Calculated properties

Q: What does G0W0@ωB97X-D3(BJ)//ωB97X-D3(BJ) give for gaseous 1,4-C6H4F2 (name: 1,4-difluorobenzene) (remark: not checked against measurements)?
A: The electron binding energy of occupied level 14, numbered downward from the highest with degenerate levels taken together is 20.6 eV, the electron binding energy of occupied level 15, numbered downward from the highest with degenerate levels taken together is 21.1 eV, the electron binding energy of occupied level 16, numbered downward from the highest with degenerate levels taken together is 24.1 eV, the electron binding energy of occupied level 17, numbered downward from the highest with degenerate levels taken together is 24.5 eV, the electron binding energy of occupied level 18, numbered downward from the highest with degenerate levels taken together is 27.3 eV and the electron binding energy of occupied level 19, numbered downward from the highest with degenerate levels taken together is 38.1 eV.

Task: estimate the G0W0@ωB97X-D3(BJ)//ωB97X-D3(BJ) result for gaseous InMe2(nBu) (name: butyldimethylindium) (remark: not checked against measurements).
Answer: electron binding energy of occupied level 14, numbered downward from the highest with degenerate levels taken together 22.8 eV, electron binding energy of occupied level 15, numbered downward from the highest with degenerate levels taken together 23.6 eV, electron binding energy of occupied level 16, numbered downward from the highest with degenerate levels taken together 23.6 eV, electron binding energy of occupied level 17, numbered downward from the highest with degenerate levels taken together 23.7 eV and electron binding energy of occupied level 18, numbered downward from the highest with degenerate levels taken together 25.1 eV

Task: estimate the G0W0@ωB97X-D3(BJ)//ωB97X-D3(BJ) result for gaseous SnF4(OMe2) (name: (dimethyl ether)tetrafluorotin) (remark: not checked against measurements).
Answer: electron binding energy of occupied level 14, numbered downward from the highest with degenerate levels taken together 19.2 eV, electron binding energy of occupied level 15, numbered downward from the highest with degenerate levels taken together 23.1 eV, electron binding energy of occupied level 16, numbered downward from the highest with degenerate levels taken together 25.1 eV, electron binding energy of occupied level 17, numbered downward from the highest with degenerate levels taken together 34.2 eV, electron binding energy of occupied level 18, numbered downward from the highest with degenerate levels taken together 35.1 eV and electron binding energy of occupied level 19, numbered downward from the highest with degenerate levels taken together 36.1 eV

Q: What does G0W0@ωB97X-D3(BJ)//ωB97X-D3(BJ) give for gaseous Zn(CH2SiMe3)Cl (name: chloro(trimethylsilylmethyl)zinc) (remark: not checked against measurements)?
A: The electron binding energy of occupied level 14, numbered downward from the highest with degenerate levels taken together is 21.5 eV, the electron binding energy of occupied level 15, numbered downward from the highest with degenerate levels taken together is 22.2 eV, the electron binding energy of occupied level 16, numbered downward from the highest with degenerate levels taken together is 23.2 eV and the electron binding energy of occupied level 17, numbered downward from the highest with degenerate levels taken together is 24.1 eV.

Q: What does G0W0@ωB97X-D3(BJ)//ωB97X-D3(BJ) give for gaseous SnF4(NHMe2) (name: (dimethylamine)tetrafluorotin) (remark: not checked against measurements)?
A: The electron binding energy of occupied level 14, numbered downward from the highest with degenerate levels taken together is 18.5 eV, the electron binding energy of occupied level 15, numbered downward from the highest with degenerate levels taken together is 19.1 eV, the electron binding energy of occupied level 16, numbered downward from the highest with degenerate levels taken together is 22.9 eV, the electron binding energy of occupied level 17, numbered downward from the highest with degenerate levels taken together is 24.6 eV, the electron binding energy of occupied level 18, numbered downward from the highest with degenerate levels taken together is 30.5 eV and the electron binding energy of occupied level 19, numbered downward from the highest with degenerate levels taken together is 35.4 eV.